TiTa$_2$Mo$_6$ [P$\bar{3}$1m], $\mathrm{Cr_{Mo}}$, 1 of 18 replaced / DFT (r2SCAN) / DOS within ~0.4 eV of E$_F$ 0.678 states/eV per atom
In$_4$Al$_2$N$_5$As [Cm], neutral $\mathrm{As_{In}}$ (site 3 of 4), calculated in a cell of 36 atoms / DFT (LDA) / DOS within ~0.4 eV of E$_F$ 0.104 states/eV per atom
HgZnSe2 [Pna21], (100) surface, 14.3 Å film / BLYP+D3 / ionization potential (IP) 5.29 eV
Ni$_3$Si$_4$(10$\bar{1}$1) [R$\bar{3}$m], 9.3 Å thin film / hybrid DFT (HSE06) (remark: doubtful: it includes the strain energy of another functional's geometry) / surface energy 1.52 J/m2
Na$_2$HgF$_4$ [C2/m] / DFT (r2SCAN) / average volume per atom 14.8 Å³/atom
PtPd$_3$(11$\bar{2}$0) [P$\bar{6}$m2], 4.1 Å thin film / hybrid DFT (HSE06) / calculated energy gap 0.00 eV
La$_8$SiSb$_5$ [I$\bar{4}$], neutral $\mathrm{N_{i}}$, calculated in a cell of 28 atoms / hybrid DFT (HSE06) / DOS within ~0.4 eV of E$_F$ 0.668 states/eV per atom
HfWTi$_2$O$_8$, thin film exposing the (100) face, t$_{film}$ ≈ 10 Å, surface ∥ parent {100}_tet, S replacing the outermost O / DFT (r2SCAN) / electron affinity χ 5.60 eV
HfTi$_2$O$_6$ [Cm], neutral $\mathrm{V_{Ti}}$ (site 1 of 2), 36-atom cell, μ$_i$ = μ$_i$(pure element) / DFT (PBEsol) / formation energy E$_f$ 15.05 eV
K$_2$WO$_3$S [P$\bar{1}$], $\mathrm{Sb_{S}}$, 1 of 4 replaced / WC / total magnetic moment per cell 1 Bohr magnetons / maximum site-projected spin moment 0.618 Bohr magnetons
Cd$_2$Zn$_4$S$_3$Se$_3$ [Pm], neutral $\mathrm{V_{S}}$ (site 2 of 3), calculated in a cell of 24 atoms / hybrid DFT (HSE06) / calculated widest band gap in the vicinity of the Fermi level 1.998 eV / calculated electronic gap between occupied and empty levels 1.998 eV
LaMn$_6$Sn$_4$Ge$_2$(10$\bar{1}$1) [P6/mmm], 4.1 Å thin film / MACE-MPA-0 (machine-learned potential) / surface energy 1.13 J/m2
Ti$_2$NbSn(1 1 0) [Ama2], 6.4 Å thin film / hybrid DFT (HSE06) / work function φ 3.79 eV
Ti$_5$RhCo$_4$(1 0 1) [P4/mmm], 11.5 Å thin film / DFT (PBEsol) (remark: doubtful) / magnetic moment per atom 0.16 Bohr magnetons per atom
6H-BaFeO$_3$ / vdW-DF / DOS within ~0.4 eV of E$_F$ 0.238 states/eV per atom / spin polarisation near the Fermi level -78.94 % / maximum site-projected spin moment 3.548 Bohr magnetons
Y$_3$Pd$_2$(1 0 0) [P4/mbm], 7.7 Å thin film / DFT (r2SCAN) / surface energy 1.24 J/m2
Pt3In2 [P63/mmc], Ge substituting for In (site 1 of 3), 1 in 16 / mBEEF / DOS within ~0.4 eV of E$_F$ 0.209 states/eV per atom
ScHf$_5$C$_6$ [C2/m] / optB88-vdW / DOS within ~0.4 eV of E$_F$ 0.229 states/eV per atom
Mg2MnIr5B2 [P4/mbm], neutral B-on-Mn antisite, 40-atom cell, from the pure elements / PET-OMat-S (machine-learned potential) (remark: not the ground state) / formation energy E$_f$ 0.57 eV
Pb$_2$SnSeTe$_2$(11$\bar{2}$0) [P3m1], 8.9 Å thin film / SCAN / calculated energy gap 1.01 eV
La3CuGeS7 [P63] / evGW0@r2SCAN / calculated widest band gap in the vicinity of the Fermi level 3.709 eV / calculated electronic gap between occupied and empty levels 3.709 eV; vs measured: band gap = 2.57 eV (hexagonal, approximate value)
thortveitite-type Mn$_2$P$_2$O$_7$ [C2/m], $\mathrm{Au_{Mn}}$, 1 of 8 replaced / DFT (r2SCAN) (remark: not the ground state) / substitution energy 5.34 eV
TiGe(0 0 1) [Cmcm], 9.2 Å thin film / hybrid DFT (HSE06) / work function φ 3.90 eV
Sn4Se3S2 [Cm] / DFT (r2SCAN) / DOS within ~0.4 eV of E$_F$ 0.391 states/eV per atom / enthalpy of mixing ΔH$_{mix}$ from the I4/m end members Sn$_4$S$_5$ and Sn$_4$Se$_5$ 4.115 meV atom⁻¹
Sb$_2$AsS$_2$, freestanding sheet / hybrid DFT (HSE06) / calculated widest band gap in the vicinity of the Fermi level 1.666 eV / calculated electronic gap between occupied and empty levels 1.666 eV
MnNiN$_2$ [I$\bar{4}$2d], $\mathrm{Fe_{Ni}}$, 1 of 8 replaced / TM (remark: doubtful: it includes the strain energy of another functional's geometry) / substitution energy -0.70 eV
InBNP [Cm], (010) surface, 6.0 Å film / hybrid DFT (HSE06) (remark: doubtful: it includes the strain energy of another functional's geometry) / surface energy -0.15 J/m2
CaYIr, thin film exposing the (110) face, thickness ≈ 7 Å / DFT (LDA) / ionization potential (IP) 3.39 eV
RhCo$_4$ [I4/mmm] / MACE-MPA-0 (machine-learned potential) / lowest ω$_{opt}$(Γ) (< 0 if imaginary) 112.7 cm⁻¹
TiCr$_6$P$_4$ [P$\bar{6}$m2] / PET-OMat-S (machine-learned potential) / formation energy -0.58 eV per atom
Mg$_2$Ga$_3$AlO$_8$ [C2/m], neutral $\mathrm{Li_{i}}$, calculated in a cell of 28 atoms / TASK / calculated widest band gap in the vicinity of the Fermi level 4.748 eV / calculated electronic gap between occupied and empty levels 0.000 eV
YLuO3 [R3c], (11-20) surface, 8.5 Å film / hybrid DFT (HSE06) / calculated direct band gap 4.635 eV